Calculated properties

We ran BEEF-vdW on tetragonal Fe1 Ge2 Mn1 (P4/mmm, #123) (P4/mmm atomic arrangement with 33% mixed pairs) and found that its magnetic moment is 0.17 μB per atom.

We ran SCAN on tetragonal Al5 Co1 Mn4 (P4/mmm, #123) and found that its magnetic moment is 1.05 μB per atom.

We ran DFT-HSE06 on rhombohedral Mn1 O6 Sc2 V1 (R3, #146) and found that its magnetic moment is 0.60 μB per atom.

When trigonal Hg1 Mn1 Se1 Te1 (P3m1, #156) is calculated with SOGGA, the magnetic moment is 1.23 μB per atom.

We ran optPBE-vdW on orthorhombic Al2 Fe1 Mn3 Zn2 (Fmmm, #69) and found that its magnetic moment is 1.24 μB per atom.

We ran DFT-PBEsol on rhombohedral F3 Fe1 H6 O3 (R3m, #160) (remark: not the ground state) and found that its magnetic moment is 0.38 μB per atom.

When cubic Hg1 V1 (Pm-3m, #221) is calculated with DFT-PBEsol (remark: not the ground state), the magnetic moment is 1.02 μB per atom.

We ran DFT-PBE on monoclinic As2 Co1 Mn2 Rh1 (Pm, #6) and found that its magnetic moment is 1.06 μB per atom.

We ran GAM on tetragonal Fe4 V3 (I4/mmm, #139) (remark: doubtful) and found that its magnetic moment is 0.92 μB per atom.

When orthorhombic Ge1 Mn1 O2 (Cmc2_1, #36) (-2% equibiaxial strain in (010)) is calculated with rev-vdW-DF2, the magnetic moment is 0.00 μB per atom.

We ran PBEsol+SOC on trigonal C6 Cr1 Ge3 Ta2 (P3m1, #156) (in the unit cell of Ta2TiGe3C6) and found that its magnetic moment is 0.17 μB per atom.

We ran DFT-PBEsol on orthorhombic Al1 Co1 Fe1 Ga1 Nb2 Ni2 (Pmm2, #25) and found that its magnetic moment is 0.21 μB per atom.

We ran DFT-r2SCAN on TiCo5 (F-43m) (remark: doubtful) and found that its magnetic moment is 1.24 μB per atom.

When triclinic Cu1 O8 P2 Zn2 (P-1, #2) ((100)-plane biaxial strain: -3.6%, cell clamped out of plane) is calculated with DFT-PBEsol, the magnetic moment is 0.08 μB per atom.

When cubic Co1 Pb1 Rh1 Ti1 (F-43m, #216) is calculated with DFT (LDA) (remark: not the ground state), the magnetic moment is 0.36 μB per atom.

We ran r²SCAN+rVV10 on rhombohedral Cr1 P2 Se6 (R3, #146) (+1.5% equibiaxial strain in (0001)) and found that its magnetic moment is 0.22 μB per atom.

We ran DFT (LDA) on rhombohedral Bi1 F6 Ru1 (R-3, #148) and found that its magnetic moment is 0.12 μB per atom.

When tetragonal Cd2 Ni1 Pd5 (I4/mmm, #139) is calculated with DFT-PBEsol, the magnetic moment is 0.14 μB per atom.

When orthorhombic Br2 I1 V1 (Ama2, #40) (90-degree spiral spin configuration) is calculated with DFT (LDA), the magnetic moment is 0.00 μB per atom.

When rhombohedral Ag2 Mn1 O6 Te1 (R3, #146) is calculated with mBEEF, the magnetic moment is 0.30 μB per atom.

When hexagonal Hg2 U1 (P6/mmm, #191) is calculated with DFT (LDA), the magnetic moment is 0.99 μB per atom.

When corundum-type vanadium(III) oxide (R-3c, #167) (+1% equibiaxial strain in (11-20)) is calculated with DFT (LDA), the magnetic moment is 0.37 μB per atom.

We ran DFT-r2SCAN on orthorhombic Al1 Mn3 Ta2 (Cmmm, #65) and found that its magnetic moment is 0.32 μB per atom.

We ran SCAN+rVV10 on L12 FePt3 (Pm-3m, #221) (-1.6% equibiaxial strain in (001)) (remark: not the ground state) and found that its magnetic moment is 1.12 μB per atom. As measured, unstrained FePt3 (disordered, Fm-3m) has a saturation moment per atom of 1 μB (disordered by plastic deformation, 24.9 at.% Fe).